{"compound": "cubic diamond (carbon)", "system": "Zr at a substitutional site, charge -1, spin 1/2, about D2d symmetry, nucleus: C with 4 C at 1.53 to 1.55 Å, 4.38 Å from the atom with the most spin, mean of 8 alike", "method": "HSE06 hybrid DFT", "isotropic ¹³C hyperfine coupling constant [MHz]": 7.86, "anisotropic ¹³C HFC A_aniso (A∥ = A_iso + 2A_aniso) [MHz]": 0.25, "spin density integrated over the atom's Voronoi cell [electrons]": 0.002, "site-projected net spin of s character (PAW sphere) [electrons]": 0.001}